[r2SCAN] K2TiHF7 (P21/m): Fröhlich α (holes) = 30.0, average LO phonon energy = 36 meV
[r²SCAN+SOC] In3GaN4 (Cm), holes (remark: The undoped crystal's own electrons and holes change the coefficient by 10 μV/K or more up to 10¹⁹ per cm³ at 600 K and up to 10²⁰ at 900 K, and the second set's often at heavier doping and lower temperature too. Those values, of which some even have their sign reversed, hang on the gap, and on giving electrons and holes the same relaxation time. r2SCAN usually makes a gap too narrow. HSE06 gives these bands a gap of 1.02 eV): maximum S²σ/τ at room temperature for abs(S) ≥ 100 μV/K = 12 ×10¹⁰ W/(m K² s)
[r2SCAN] SrSnV2O8 (C2/c): static relative permittivity = 8.7
[r2SCAN] Pb3ZrTi2O9 (Cm): electronic part of the relative permittivity (εel) = 5.96, ionic part of the relative permittivity = 102, refractive index (RI) = 2.44, linear birefringence = 0.073, electronic zero-frequency reflectivity R(0) = 0.175, electronic contribution to the polarizability = 30.1 Å³ per formula unit
[r2SCAN] Y2VO4(AsO4) (I-4m2) (remark: signs depend on the cell's orientation): piezoelectric stress coefficient e15 = -0.15 C m⁻², piezoelectric stress coefficient e31 = 0.11 C m⁻²
[r2SCAN] B2 YbCd: average frequency weighted by the Yb partial VDOS = 75 1/cm, average frequency weighted by the Cd partial VDOS = 79 1/cm
[r2SCAN] LaYO2(O2) (Cm) (remark: without LO-TO splitting): highest phonon wavenumber at q = 0 (without LO–TO splitting) = 853 1/cm
[r2SCAN] BaZrWO6 (P-31c): mean on-site interatomic force constant (IFC) for Ba = 74 N/m, mean on-site interatomic force constant (IFC) for Zr = 366 N/m, mean on-site interatomic force constant (IFC) for W = 616 N/m, mean on-site interatomic force constant (IFC) for O = 220 N/m
[r²SCAN+SOC] ZnTi(SO4)3 (R3c), conduction electrons (remark: The electrons are so heavy that they may hop rather than move in bands, which the calculation assumes): thermopower at 600 K for a doping level of 1e+18 cm⁻³ = -780 uV/K, thermopower at 600 K for a doping level of 1e+19 cm⁻³ = -582 uV/K, thermopower at 600 K for a doping level of 1e+20 cm⁻³ = -383 uV/K, thermopower at 600 K for a doping level of 1e+21 cm⁻³ = -183 uV/K
[r2SCAN] ZrSn2O6 (P-31m): single-axis rms displacement u_rms (Zr, 298 K) = 0.058 Å, single-axis rms displacement u_rms (Sn, 298 K) = 0.057 Å, single-axis rms displacement u_rms (O, 298 K) = 0.071 Å
[r²SCAN+rVV10] Ba3OSe2 (C2/c): u_rms(Ba) along a at 298 K = 0.150 Å, b-axis RMS displacement of Ba at 298 K = 0.122 Å, Ba c-axis RMS displacement at 298 K = 0.121 Å, u_rms(O) along a at 298 K = 0.124 Å, b-axis RMS displacement of O at 298 K = 0.109 Å, O c-axis RMS displacement at 298 K = 0.112 Å
[r²SCAN+SOC] CsBr3 (Pnma), conduction electrons (remark: The electrons are so heavy that they may hop rather than move in bands, which the calculation assumes): thermopower at room temperature for a doping level of 1e+18 cm⁻³ = -753 uV/K, thermopower at room temperature for a doping level of 1e+19 cm⁻³ = -555 uV/K, thermopower at room temperature for a doping level of 1e+20 cm⁻³ = -357 uV/K, thermopower at room temperature for a doping level of 1e+21 cm⁻³ = -162 uV/K